Calculated properties

optB88-vdW//r²SCAN+rVV10 predicts that H2 adsorbed on a full inhibitor layer of hexafluoroacetylacetone (enol) (bound by Hhfac → C5HO2F6* + ½ H2; 2.5 per nm²) on bare Ru(0001) (1.57 nm² cell) (remark: r2SCAN+rVV10 missed its lab check on layers' densities and losses; the adsorbed molecule has a nearly broken bond) has a non-dissociative adsorption energy (negative if bound) of -0.16 eV.
optB88-vdW//r²SCAN+rVV10 predicts that p-toluidine adsorbed on amorphous Si3N4 with 4.3 NH2 and 4.3 NH per 100 Å² of surface (in-plane cell area 1.16 nm²) (remark: not checked against measurements; one patch of a glass that a learned potential made; the slab has a lower form) has a non-dissociative adsorption energy (negative if bound) of -0.99 eV.